Task: estimate the PBEsol result for a film with its surfaces parallel to the (0001) planes of calcium magnesium antimonide (CaMg2Sb2) (about 8 Å thick, with Cd for the outermost Mg).
Answer: ionisation energy 4.16 eV

Q: What does HSE06 give for the (001) surface of CaMoO4 [I41/a] (5.5 Å film)?
A: The ionisation energy is 8.41 eV.

Task: estimate the r²SCAN result for the ferroelectric orthorhombic ZrO2(010) surface (5.1 Å film).
Answer: ionisation energy 7.51 eV

Task: estimate the PBEsol result for the Cd5S4Se(11-20) surface [R3m] (8.3 Å film).
Answer: ionisation energy 5.93 eV